ScCuZn2 in #225 / r²SCAN+SOC / atomic volume: 15 Å^3/atom
Sc3Sb2 in #166 / DFT (LDA) / atomic volume: 24 Å^3/atom